DFT-r2SCAN gives hollandite-type KRu₄O₈ a lightness in the CIE L*a*b* color space of 55, a colour parameter a* of 11, a colour coordinate b* of 8 and a C* (CIELAB color) of 13.
DFT-r2SCAN gives Y₂IrAuGa₄ (space group Amm2) a lightness in the CIE L*a*b* color space of 77, a colour parameter a* of -1, a colour coordinate b* of 4 and a C* (CIELAB color) of 4.
DFT-r2SCAN gives Sc₂TaRu₃ (space group Cmmm) a lightness in the CIE L*a*b* color space of 76, a colour parameter a* of 2, a colour coordinate b* of 1 and a C* (CIELAB color) of 2.
DFT-r2SCAN gives B2 nickel monoaluminide a lightness in the CIE L*a*b* color space of 66, a colour parameter a* of 1, a colour coordinate b* of -17 and a C* (CIELAB color) of 17.
DFT-r2SCAN gives La₄Co₂Rh (space group I4̄2d) a lightness in the CIE L*a*b* color space of 82, a colour parameter a* of 3, a colour coordinate b* of 1 and a C* (CIELAB color) of 3.
DFT-r2SCAN gives ZrIrGe2 (space group Immm) a lightness in the CIE L*a*b* color space of 76, a colour parameter a* of 0.00, a colour coordinate b* of 1 and a C* (CIELAB color) of 1.
DFT-r2SCAN gives Sc₅PdZn₄ (space group P4/mmm) a lightness in the CIE L*a*b* color space of 74, a colour parameter a* of 1, a colour coordinate b* of 4 and a C* (CIELAB color) of 4.
DFT-r2SCAN gives Sc₆SbP₂S₃ (space group C2/m) a lightness in the CIE L*a*b* color space of 62, a colour parameter a* of -1, a colour coordinate b* of -3 and a C* (CIELAB color) of 3.
DFT-r2SCAN predicts that ScZn4 (space group I4/mmm) has a lightness in the CIE L*a*b* color space of 76, a colour parameter a* of 7, a colour coordinate b* of 1 and a C* (CIELAB color) of 7.
DFT-r2SCAN gives BaNiZn₂ (space group Cmcm) a lightness in the CIE L*a*b* color space of 79, a colour parameter a* of 1, a colour coordinate b* of 5 and a C* (CIELAB color) of 5.
DFT-r2SCAN predicts that SrYZn₂ (space group P4/mmm) has a lightness in the CIE L*a*b* color space of 75, a colour parameter a* of 3, a colour coordinate b* of -6 and a C* (CIELAB color) of 7.
DFT-r2SCAN predicts that Ca₂Pt₃GaAl₄ (space group P4̄m2) has a lightness in the CIE L*a*b* color space of 87, a colour parameter a* of -4, a colour coordinate b* of 5 and a C* (CIELAB color) of 6.
DFT-r2SCAN predicts that La₂Pd₃ (space group Cmce) has a lightness in the CIE L*a*b* color space of 74, a colour parameter a* of 5, a colour coordinate b* of 0.00 and a C* (CIELAB color) of 5.
DFT-r2SCAN predicts that CaHfPd2 (space group P4/mmm) has a lightness in the CIE L*a*b* color space of 76, a colour parameter a* of 8, a colour coordinate b* of 13 and a C* (CIELAB color) of 16.
DFT-r2SCAN predicts that Y5ZrRu6 (space group Immm) has a lightness in the CIE L*a*b* color space of 72, a colour parameter a* of 3, a colour coordinate b* of 9 and a C* (CIELAB color) of 10.
DFT-r2SCAN gives Y₃Mg₂Ir₂PtZn (space group Amm2) a lightness in the CIE L*a*b* color space of 79, a colour parameter a* of 6, a colour coordinate b* of 0.00 and a C* (CIELAB color) of 6.
DFT-r2SCAN predicts that Cu₂PtGa (space group P2₁/m) has a lightness in the CIE L*a*b* color space of 81, a colour parameter a* of 0.00, a colour coordinate b* of 7 and a C* (CIELAB color) of 7.
DFT-r2SCAN gives PdZnAl (space group I4mm) a lightness in the CIE L*a*b* color space of 79, a colour parameter a* of 2, a colour coordinate b* of 5 and a C* (CIELAB color) of 5.
r²SCAN+rVV10 gives InHf₄S₈ (space group R3̄m) a lightness in the CIE L*a*b* color space of 57, a colour parameter a* of 2, a colour coordinate b* of -13 and a C* (CIELAB color) of 13.
r²SCAN+rVV10 predicts that Y₄Bi₂SbAs (space group P2/m) has a lightness in the CIE L*a*b* color space of 67, a colour parameter a* of 3, a colour coordinate b* of -1 and a C* (CIELAB color) of 3.
r²SCAN+rVV10 gives NaVTe₂ (space group C2/m) a lightness in the CIE L*a*b* color space of 62, a colour parameter a* of -1, a colour coordinate b* of -3 and a C* (CIELAB color) of 3.
DFT-r2SCAN gives AgNi5Te8 (space group F-43m) a lightness in the CIE L*a*b* color space of 77, a colour parameter a* of 4, a colour coordinate b* of 4 and a C* (CIELAB color) of 5.
DFT-r2SCAN predicts that Y₅AuZn₄ (space group P4/mmm) has a lightness in the CIE L*a*b* color space of 75, a colour parameter a* of 0.00, a colour coordinate b* of 1 and a C* (CIELAB color) of 2.
DFT-r2SCAN gives ScNi₄Ag (space group F4̄3m) a lightness in the CIE L*a*b* color space of 83, a colour parameter a* of 0.00, a colour coordinate b* of 9 and a C* (CIELAB color) of 9.
DFT-r2SCAN predicts that Mg₂Ga₃ (space group P4/mbm) has a lightness in the CIE L*a*b* color space of 89, a colour parameter a* of -6, a colour coordinate b* of -4 and a C* (CIELAB color) of 8.
DFT-r2SCAN predicts that LaCo₂Si (space group P6₃/mmc) has a lightness in the CIE L*a*b* color space of 78, a colour parameter a* of 3, a colour coordinate b* of 6 and a C* (CIELAB color) of 7.
r²SCAN+rVV10 predicts that HfNTe (space group Pmmn) has a lightness in the CIE L*a*b* color space of 68, a colour parameter a* of -8, a colour coordinate b* of 27 and a C* (CIELAB color) of 28.
DFT-r2SCAN predicts that Zr₂Rh (space group Pnma) has a lightness in the CIE L*a*b* color space of 75, a colour parameter a* of 1, a colour coordinate b* of 3 and a C* (CIELAB color) of 3.
DFT-r2SCAN predicts that CaPtAs₂ (space group P2/m) has a lightness in the CIE L*a*b* color space of 70, a colour parameter a* of 0.00, a colour coordinate b* of -1 and a C* (CIELAB color) of 1.
DFT-r2SCAN predicts that NbZnAl (space group Amm2) has a lightness in the CIE L*a*b* color space of 79, a colour parameter a* of -2, a colour coordinate b* of 4 and a C* (CIELAB color) of 4.
DFT-r2SCAN gives CaMg₃In₉ (space group C2/m) a lightness in the CIE L*a*b* color space of 92, a colour parameter a* of -1, a colour coordinate b* of -1 and a C* (CIELAB color) of 1.
DFT-r2SCAN predicts that TiMn₂Al₅ (space group I4/mmm) has a lightness in the CIE L*a*b* color space of 79, a colour parameter a* of -1, a colour coordinate b* of 3 and a C* (CIELAB color) of 3.